Computed values

r²SCAN+rVV10 shifted to the HSE06 gap gives C20H19Br [Pc] a refractive index at long wavelengths of 1.85, an electronic permittivity of 3.41, a refractive index at 589 nm of 1.91, a birefringence at long wavelengths of 0.256, a birefringence at 589 nm of 0.317 and a Abbe number of 16.
HSE06 hybrid DFT gives Ag2Ni2AsO6 [C2/m] a theoretical band gap of 0.00 eV.